Calculated properties

[LAK with a full core hole on r2SCAN geometries] amorphous mixed oxide of indium, gallium and zinc in the atomic proportions 2:1:3, O atom (neighbours Ga at 1.84 Å (which has 4 O), In at 2.13 Å (5 O), In at 2.15 Å (5 O); 2.36 Å from the defect) at an O vacancy (charge 0; the missing O was bonded to 1 In, 1 Ga and 2 Zn; nearest metals Zn at 1.6 Å, Zn at 1.6 Å, In at 2.0 Å, Ga at 2.3 Å and Zn at 3.3 Å) (remark: such values missed their lab check; a learned potential made the glass): O K-edge NEXAFS onset shift referenced to the same atom without the defect = -0.34 eV, O K-edge XANES centroid shift (same atom, with defect minus without) = -0.29 eV
[r2SCAN with half a core hole] amorphous Ga-Zn oxide (Ga:Zn = 5:1), O atom (of a hydroxyl; neighbours Ga at 1.92 Å (which has 5 O), Ga at 1.95 Å (4 O); H at 0.989 Å; 0.99 Å from the defect) at interstitial H (charge +1; as a hydroxyl; nearest metals Ga at 2.4 Å, Ga at 2.4 Å, Ga at 2.4 Å, Ga at 2.5 Å and Ga at 2.9 Å) (remark: such values missed their lab check; a learned potential made the glass): O K-edge NEXAFS onset shift referenced to the same atom without the defect = 1.94 eV, O K-edge XANES centroid shift (same atom, with defect minus without) = 1.10 eV
[LAK with a full core hole on r2SCAN geometries] a-In-Zn-O (cation ratio In:Zn = 1:5), O atom (neighbours Zn at 1.94 Å (which has 4 O), Zn at 1.99 Å (4 O), Zn at 2.10 Å (5 O), In at 2.15 Å (6 O); 3.1 Å from the defect) at an O vacancy (charge +2; the missing O was bonded to 4 Zn; nearest metals Zn at 2.2 Å, Zn at 2.2 Å, Zn at 2.3 Å, Zn at 2.6 Å and In at 2.9 Å) (remark: such values missed their lab check; a learned potential made the glass): O K-edge NEXAFS onset shift referenced to the same atom without the defect = -0.27 eV, O K-edge XANES centroid shift (same atom, with defect minus without) = -0.01 eV
[r2SCAN with a full core hole] amorphous mixed oxide of indium, gallium and zinc in the atomic proportions 2:1:2, O atom (neighbours Ga at 1.95 Å (which has 4 O), Ga at 1.99 Å (4 O), Zn at 2.11 Å (5 O), In at 2.33 Å (5 O); 1.64 Å from the defect) at an O vacancy (charge +2; the missing O was bonded to 2 In, 1 Ga and 1 Zn; nearest metals Ga at 1.6 Å, Zn at 1.9 Å, In at 2.5 Å, In at 2.7 Å and In at 3.3 Å) (remark: such values missed their lab check; a learned potential made the glass; includes a lasting rearrangement of the glass): O K-edge NEXAFS onset shift referenced to the same atom without the defect = -0.98 eV, O K-edge XANES centroid shift (same atom, with defect minus without) = 0.01 eV
[r2SCAN with half a core hole] amorphous mixed oxide of indium, gallium and zinc in the atomic proportions 2:3:1, O atom (neighbours Zn at 1.98 Å (which has 5 O), In at 2.14 Å (6 O), In at 2.22 Å (4 O), In at 2.35 Å (6 O); 3.53 Å from the defect) at an O vacancy (charge 0; the missing O was bonded to 1 In, 1 Ga and 1 Zn; nearest metals In at 1.8 Å, Ga at 2.0 Å, Zn at 2.2 Å, In at 3.3 Å and In at 3.5 Å) (remark: such values missed their lab check; a learned potential made the glass; includes a lasting rearrangement of the glass): O K-edge NEXAFS onset shift referenced to the same atom without the defect = -0.29 eV, O K-edge XANES centroid shift (same atom, with defect minus without) = 0.16 eV
[r2SCAN with half a core hole] a-In-Ga-O (cation ratio In:Ga = 2:1), O atom (of a hydroxyl; neighbours In at 2.19 Å (which has 6 O), In at 2.23 Å (6 O), In at 2.40 Å (5 O); H at 0.980 Å; 0.98 Å from the defect) at interstitial H (charge +1; as a hydroxyl; nearest metals In at 2.6 Å, In at 2.6 Å, In at 2.9 Å, In at 3.2 Å and Ga at 3.4 Å) (remark: such values missed their lab check; a learned potential made the glass): O K-edge NEXAFS onset shift referenced to the same atom without the defect = 1.88 eV, O K-edge XANES centroid shift (same atom, with defect minus without) = 0.89 eV
[LAK with a full core hole on r2SCAN geometries] amorphous InGaZnO4 of low density (4.75 g/cm³), O atom (neighbours Zn at 2.01 Å (which has 4 O), Ga at 2.02 Å (3 O), In at 2.21 Å (5 O), In at 2.21 Å (4 O); 2.51 Å from the defect) at an O vacancy (charge 0; the missing O was bonded to 2 In and 1 Ga; nearest metals Ga at 1.4 Å, In at 1.7 Å, In at 2.3 Å, Ga at 3.3 Å and Zn at 3.8 Å) (remark: such values missed their lab check; a learned potential made the glass): O K-edge NEXAFS onset shift referenced to the same atom without the defect = -0.78 eV, O K-edge XANES centroid shift (same atom, with defect minus without) = -0.31 eV
[r2SCAN with a full core hole] Ga2O3 in the amorphous state, O atom (of a hydroxyl; neighbours Ga at 1.83 Å (which has 4 O), Ga at 1.94 Å (4 O); H at 1.006 Å; 1.01 Å from the defect) at interstitial H (charge +1; as a hydroxyl; nearest metals Ga at 2.3 Å, Ga at 2.4 Å, Ga at 2.4 Å, Ga at 2.5 Å and Ga at 2.9 Å) (remark: such values missed their lab check; a learned potential made the glass): O K-edge NEXAFS onset shift referenced to the same atom without the defect = 2.22 eV, O K-edge XANES centroid shift (same atom, with defect minus without) = 1.26 eV